Computed values

- defect chalcopyrite HgGa2Se4 [I-4, #82]: PBEsol me* 0.10 m₀
- Zn4TeSe2S [P-42m, #111]: Stillinger-Weber (force field) mean atomic volume 23.6 Å³/atom